compound	system	method	remark	result
a regular Si-Si bond near the interface of SiO2 on Si(001) (model 3)	1.6 Å into the Si from interface 1, total charge 0, reaction: Si-Si + HCl → Si-Cl + H-Si	HSE06	one path at one site in one model; not checked against measurements	IS energy referenced to the separated reactants, neutral site and gas-phase HCl 0.75 eV; energy change from the isolated neutral site and gaseous HCl to the final state 1.25 eV
O vacancy near the interface of amorphous SiO2 on monolayer MoS2	2.5 Å into the amorphous SiO2 from interface 1, total charge 0, reaction: Si-Si + HCl → Si-Cl + H-Si	r²SCAN+rVV10	one path at one site in one model; not checked against measurements	IS energy referenced to the separated reactants, neutral site and gas-phase HCl -0.56 eV; saddle-point energy relative to the neutral site and HCl at infinite separation 0.27 eV; energy change from the isolated neutral site and gaseous HCl to the final state -2.64 eV